Computed values

Task: estimate the GAM result for Ag4 Ba2 P1 Sn3 (space group P4̄m2) (strained +3% in shear between [110] and [001]).
Answer: density of electronic states g(E) within roughly 0.2 eV on either side of the Fermi level 0.473 states/eV per atom

Task: estimate the optB88-vdW result for hcp Hf (space group P63/mmc) (remark: doubtful).
Answer: mean Fermi speed 3.617 10⁵ m/s

Q: What does r2SCAN+rVV10 give for ordered CrSeCl₀.₅I₀.₅ (space group Pmm2)?
A: The E_form is -0.99 eV/atom.

Task: estimate the mBJ result for thortveitite-type yttrium pyrosilicate (P = 3 GPa).
Answer: electron band mass 1.59 m0

Q: What does vdW-DF give for KAuCdS2 (space group P2/c) (+0.5% uniaxial strain along [100])?
A: The reciprocal of the direction-averaged inverse hole effective mass is 0.982 m0.

Q: What does DFT-PBEsol give for La1 N1 O2 Zr1 (space group Pmma) (fixed LaTiNO₂ cell)?
A: The electron band mass is 0.46 m0.

Task: estimate the DFT-PBEsol result for ordered CdGe₀.₅Si₀.₅As₂ (space group P1).
Answer: density of electronic states g(E) within roughly 0.4 eV on either side of the Fermi level 0.214 states/eV per atom

Q: What does DFT-PBEsol give for F6 In1 Ti1 (space group R3̄m)?
A: The E_form is -2.77 eV/atom.